Computed values

| Crystal | Space group | System | Functional | Result |
|---|---|---|---|---|
| Al₄Li₃Sr₂Si | P4̄m2, no. 115 | using the Sr₂Zn₃Al₄Si cell parameters | r2SCAN+rVV10 | density of states within about 0.2 eV of the Fermi energy 0.402 states/eV per atom |
| Zr₄CN₃ | R3̄m, no. 166 | under an applied pressure of 9 GPa | DFT (r2SCAN) | density of states within about 0.2 eV of the Fermi energy 0.285 states/eV per atom |
| Ga₂Ni₂MgLa | P3̄m1, no. 164 | under an applied pressure of 6 GPa | hybrid DFT (HSE06) | density of states within about 0.2 eV of the Fermi energy 0.443 states/eV per atom |
| ditungsten nitride | P6₃/mmc, no. 194 | (101̄0)-plane biaxial strain: +4.5% | DFT (PBEsol) | density of states within about 0.2 eV of the Fermi energy 0.572 states/eV per atom; E_strained − E_unstrained 81.43 meV per atom; mean in-plane stress σ_∥ (positive = tensile) 22.46 GPa |
| ZnNiCoSi | F4̄3m, no. 216 | - | DFT-LDA | density of states within about 0.2 eV of the Fermi energy 0.786 states/eV per atom; mean Fermi velocity ⟨v_F⟩ 3.592 10⁵ m/s; largest atomic spin magnetic moment 0.000 Bohr magnetons |
| InBPSb | R3m, no. 160 | - | optB86b-vdW | density of states within about 0.2 eV of the Fermi energy 0.247 states/eV per atom |
| B₄N₃As | P3m1, no. 156 | under biaxial strain of +2.4% in the (0001) plane, other dimensions fixed | DFT (PBEsol) | density of states within about 0.2 eV of the Fermi energy 0.174 states/eV per atom; E_strained − E_unstrained 9.578 meV per atom; mean in-plane stress σ_∥ (positive = tensile) 9.751 GPa |
| WTiZrSi₆ | P2, no. 3 | - | DFT (r2SCAN) | density of states within about 0.2 eV of the Fermi energy 0.241 states/eV per atom |
| V₂NbC | Cmcm, no. 63 | - | r2SCAN+SOC | density of states within about 0.2 eV of the Fermi energy 0.452 states/eV per atom |
| Ru₃Cr | Pm3̄m, no. 221 | - | WC | density of states within about 0.2 eV of the Fermi energy 1.065 states/eV per atom; mean Fermi velocity ⟨v_F⟩ 4.419 10⁵ m/s |
| Ca4Pt | P2/m | - | HISS | density of states within about 0.2 eV of the Fermi energy 0.534 states/eV per atom |
| V3W | Fm-3m | - | DFT (r2SCAN) | density of states within about 0.2 eV of the Fermi energy 1.338 states/eV per atom; mean Fermi velocity ⟨v_F⟩ 4.451 10⁵ m/s; ħω_p (directional average) 7.857 eV; directionally averaged resistivity–mean free path product 4.278 10⁻¹⁶ Ω m² |
| MgSiN2 | R-3m | - | DFT-LDA | density of states within about 0.2 eV of the Fermi energy 0.071 states/eV per atom |
| Ru₃NbSi₄ | R3, no. 146 | using the NbCo₃Si₄ cell parameters | TM | density of states within about 0.2 eV of the Fermi energy 0.483 states/eV per atom |
| HfZrN2 | P63/mmc | - | PBEsol+SOC | density of states within about 0.2 eV of the Fermi energy 0.112 states/eV per atom |
| CdPd₃ | Pm3̄m, no. 221 | - | rev-vdW-DF2 | density of states within about 0.2 eV of the Fermi energy 0.993 states/eV per atom |